{"compound": "Be3P2", "space_group": "P42/nmc", "method": "r2SCAN meta-GGA", "bulk modulus [GPa]": 95}